crystal  theory  remark  shortest adatom–Cu bond length at the global-minimum site [angstrom]  h_ad at the global-minimum site (zero at the clean surface's outermost atom) [angstrom]  net atomic charge from Bader analysis at the most stable site [e]  adatom spin moment magnitude (Hirshfeld) at the preferred adsorption site [Bohr magnetons]
a single W adatom on Cu(111) with Sb in a quarter of its top layer  r²SCAN+rVV10  the adatom is metastable, as it's lower once it enters or rearranges the surface; functionals disagree on its spin; the added element's arrangement is assumed  2.52  1.19  0.39  1.41